Calculated properties

A substitutional antimony impurity at the titanium site (site 3 of 3) in PbTi$_{3}$O$_{7}$ (lead titanium oxide) (P2$_{1}$/m) (1 in 12) was studied in LDA (remark: doubtful: it includes the strain energy of another functional's geometry), where its substitution energy equals 7.6 eV.

Within r2SCAN, a substitutional arsenic impurity at the silicon site (4-fold site) in SrRuSi$_{3}$ (strontium ruthenium silicide) (I4mm) (1 in 27) is found to have a substitution energy of -0.3 eV.

Within SevenNet-l3i5 (machine-learned potential), a substitutional copper impurity at the manganese site in MnPtNi$_{2}$N (manganese platinum nickel nitride) (P4/mmm) (1 in 8) is found to have a substitution energy of 1.0 eV.

Within vdW-DF3-opt2, a substitutional chlorine impurity at the fluorine site (3-fold site) in BaZrF$_{6}$ (barium hexafluorozirconate) (Cmme) (1 in 24) (remark: doubtful: it includes the strain energy of another functional's geometry) is found to have a substitution energy of 2.7 eV.

Within HSE06+D3(BJ), a substitutional antimony impurity at the selenium site (site 1 of 7) in TaMo$_{3}$Se$_{7}$Te (P1) (1 in 14) (remark: doubtful: it includes the strain energy of another functional's geometry) is found to have a substitution energy of 2.1 eV.

Within optB88-vdW, a substitutional silicon impurity at the indium site (next to 1 In and 3 S) in In$_{3}$GaSeS$_{3}$ (Pm) (1 in 12) (remark: doubtful: it includes the strain energy of another functional's geometry) is found to have a substitution energy of 1.1 eV.

Within vdW-DF-cx, a substitutional cadmium impurity at the zinc site in intermetallic Sc$_{4}$Zn (I4/mmm) (1 in 5) (remark: doubtful: it includes the strain energy of another functional's geometry) is found to have a substitution energy of 0.3 eV.

A substitutional iodine impurity at the tellurium site in Ni$_{2}$AgTe$_{3}$ (nickel silver telluride) (P-3m1) (1 in 18) was studied in LDA (remark: doubtful: it includes the strain energy of another functional's geometry), where its substitution energy equals -0.3 eV.

Within PET-OMAD-S (machine-learned potential), a substitutional lithium impurity at the copper site (next to 2 Ag and 10 Cu) in intermetallic NiAg$_{2}$Cu$_{5}$ (Pmmm) (1 in 20) is found to have a substitution energy of -0.3 eV.

H substituting for O in Li2O (Fm-3m) (1 in 16) was studied in LDA (remark: doubtful: it includes the strain energy of another functional's geometry), where its substitution energy equals 7.8 eV.

Within PET-OMat-S (machine-learned potential), Ca substituting for Ti (site 2 of 2) in gamma-Ti3O5 (C2/c) (1 in 12) is found to have a substitution energy of -0.6 eV.

A substitutional iron impurity at the palladium site (site 2 of 2) in PtPd$_{3}$Te$_{8}$ (platinum palladium telluride) (P-3m1) (1 in 9) was studied in vdW-DF2 (remark: doubtful: it includes the strain energy of another functional's geometry), where its substitution energy equals 0.8 eV.

A substitutional titanium impurity at the germanium site in GeS$_{2}$ (germanium disulfide) (I-42d) (1 in 10) was studied in r2SCAN, where its substitution energy equals -2.4 eV.

A substitutional aluminum impurity at the cadmium site in chalcopyrite cadmium tin arsenide (I-42d) (1 in 8) was studied in rev-vdW-DF2 (remark: doubtful), where its substitution energy equals -0.4 eV.

A substitutional bismuth impurity at the platinum site (site 1 of 2) in D024 TiPt$_{3}$ (1 in 24) was studied in r2SCAN+SOC (remark: doubtful: it includes the strain energy of another functional's geometry), where its substitution energy equals 3.4 eV.

Within PBEsol, a substitutional scandium impurity at the zinc site in kesterite copper zinc germanium sulfide (1 in 5) is found to have a substitution energy of -1.3 eV.